First-principles data

formula, space group, method, remark, result
rhombohedral Rh₂H₃, R3m, r2SCAN, -, density 9.13 g/cm³; cohesive energy 3.54 eV/atom; states at Fermi level 0.656 per eV per atom
trigonal Sn₃TeSe₅, P31m, r2SCAN+rVV10 with independent particles and r2SCAN+rVV10's gap, -, electronic permittivity by independent particles 11.57; spread of the onset of absorption between polarisations 0.07 eV
orthorhombic K₂PdSe₂, Immm, "an independent-particle absorption spectrum (r2SCAN, shifted to HSE06's gap)", -, electronic permittivity by independent particles 5.90; calculated height of the onset of absorption above the band gap 0.87 eV
hexagonal YAg₃Zn₂, P6/mmm, r2SCAN, -, "highest vibration at Γ, without the longitudinal shift 223 cm⁻¹; lowest optical vibration 28 cm⁻¹; frequency of Y in step with its own copies 82 cm⁻¹"
orthorhombic Ba₄Ti₃O₁₀, Fmm2, r2SCAN, without LO-TO splitting, highest zone-center phonon frequency 652 cm⁻¹
CsBiHgSe3, Cmcm, r2SCAN+rVV10, -, density 6.79 g/cm³; energy above competing phases 9 meV/atom; cohesive energy 2.74 eV/atom
trigonal Tm₂PtO₂Se₂Cl₂, P-3m1, vdW-DF-cx, 4f moments left out, net magnetic moment 0.00 μB per atom
cubic Sc₆Ru₇Al₁₆, Fm-3m, r2SCAN, -, share of sunlight that a flat surface absorbs 41 %; plasmonic quality −ε1/ε2 at 633 nm 0.27; reflectance at 633 nm 52 %; transmittance of daylight through a film 10 nm thick 33 %; contrast of the reflectance between polarisations at 633 nm 0 points; ratio of the second-greatest to the greatest of the three principal plasma energies 1
tetragonal Na₅PrW₄O₁₆, I4₁/a, r2SCAN, -, formation energy -2.51 eV per atom
monoclinic K₂Si₂O₅, Cc, "at 0 K, r2SCAN", -, largest clamped Pockels coefficient r 0.66 pm/V; clamped n³r over the permittivity along the field in the best direction 0.34 pm/V; largest clamped n³r 2.4 pm/V
tetragonal YSbTe, P4/nmm, "r2SCAN+rVV10, from the optical spectrum", -, plasma energy of the free electrons 4.51 eV
monoclinic CdIn₂Se₄, P2/m, r2SCAN+rVV10, -, net magnetic moment 0.00 μB per atom
hexagonal AlHf₃N₂, P6₃/mmc, linear response in PBEsol, -, electron-phonon coupling λ 0.39
HfZrSeS5, Pm, HSE06, -, calculated band gap 1.57 eV
hexagonal PbTaS₂, P6₃/mmc, r2SCAN, -, volume 22.0 Å³ per atom
hexagonal Zr₅Si₃B, P6₃/mcm, "a learned potential, quasi-harmonic to first order, on a structure that the potential relaxed and DFT didn't", -, thermal expansion along c at 300 K by a learned potential 10.8 10⁻⁶/K